Computed values

r2SCAN+rVV10 gives the etch step (*O)2SiF2 + HCl(g) → (*O)SiClF2 + *OH (HCl breaking the Si-O back bond) on amorphous SiO2 with 4.1 OH per nm² (at a site where one Si atom starts bonded to F at 1.58, F at 1.58, O at 1.59, O at 1.61 Å, 1.45 nm² cell) (remark: this method missed its lab check on barriers; one patch of a glass that a learned potential made; one site of one small amorphous model; the reference surface relaxed to a lower form; the surface is metastable, as it has a lower form) an activation energy from the adsorbed state of 1.31 eV, an E$_{TS}$ − E$_{separated}$ reactants of 0.97 eV and a reverse activation energy of 0.71 eV.
r2SCAN+rVV10 predicts that the etch step SF6(g) → 5 F (each on 3 Nb) + SF (on 3 Nb) (SF6 breaking its S-F bond) on bare Nb(110) (1.23 nm² cell) (remark: not checked against measurements) has an activation energy from the adsorbed state of 0.03 eV, an E$_{TS}$ − E$_{separated}$ reactants of -0.20 eV, a reverse activation energy of 15.86 eV and an E$_{a}$,overall (largest rise from any state to a later one) of 0.03 eV.
RPBE//r2SCAN+rVV10 predicts that the reaction SiMe3(NMe2) → C5H14NSi* + H* (by C-H scission, on the surface's metal atoms; SiMe3(NMe2) = (dimethylamino)trimethylsilane) on (2×1) oxygen-covered Mo(110) surface (½ ML in threefold sites) (1.12 nm² of surface per supercell) (remark: r2SCAN+rVV10 missed its lab check on barriers) has an activation barrier from the adsorbed state of 0.02 eV and an energy of the transition state with respect to the separated reactants of 0.87 eV.
optB88-vdW//r2SCAN+rVV10 gives the reaction N-H* + Ge2H6 → N-GeH2(GeH3)* + H2 on amorphous Si3N4 with 4.3 NH2 and 4.3 NH per nm² (1.16 nm² cell) (remark: r2SCAN+rVV10 missed its lab check on barriers; its edge-sharing tetrahedra may be unusually reactive; one patch of a glass that a learned potential made; the slab has a lower form) an activation barrier from the adsorbed state of 1.85 eV and an energy of the transition state with respect to the separated reactants of 1.29 eV.